First-principles data

Cs2RbScF6 (Fm-3m), (1 1 0) surface plane, 9.9 Å slab by SevenNet-0 (machine-learned potential) -> surface energy per unit area 0.29 J/m^2
W4AlSe8 (F-43m), (001) surface, 10.1 Å film by r²SCAN+D3(BJ)+SOC (remark: doubtful: it includes the strain energy of another functional's geometry) -> surface energy per unit area 0.61 J/m^2
LaScSe2 (R-3m), (11-20) surface plane, 15.9 Å slab by HSE06 (remark: doubtful: it includes the strain energy of another functional's geometry) -> surface energy per unit area 0.86 J/m^2
VNi (P4/nmm), (110) surface, 10.4 Å film by MEAM (force field) -> surface energy per unit area 2.05 J/m^2
BaSr3Pd (Cmc21), (1 1 0) surface plane, 22.2 Å slab by WC (remark: doubtful: it includes the strain energy of another functional's geometry) -> surface energy per unit area 0.71 J/m^2
Ag3AsSe4 (Pmn21), (1 0 0) surface plane, 4.0 Å slab by HSE06 -> surface energy per unit area 0.32 J/m^2
ScZr4N5 (I4/m), (1 1 0) surface plane, 15.2 Å slab by LDA (remark: doubtful: it includes the strain energy of another functional's geometry) -> surface energy per unit area 2.61 J/m^2
NbCuSn (Pnma), (0 1 0) surface plane, 3.9 Å slab by PBEsol -> surface energy per unit area 1.58 J/m^2
Y3PtPd2In3 (P-62m), (10-10) surface plane, 19.7 Å slab by HSE12s (remark: doubtful: it includes the strain energy of another functional's geometry) -> surface energy per unit area 1.32 J/m^2
Mg2PtSn (P63/mmc), (0001) surface, 8.4 Å film by LDA (remark: doubtful: it includes the strain energy of another functional's geometry) -> surface energy per unit area 1.02 J/m^2
Mg4AgIn5 (P4/mmm), (1 1 0) surface plane, 4.5 Å slab by LDA (remark: doubtful: it includes the strain energy of another functional's geometry) -> surface energy per unit area 0.82 J/m^2
Ba3LaO4 (Pmn21), (110) surface, 11.5 Å film by PBEsol -> surface energy per unit area 0.29 J/m^2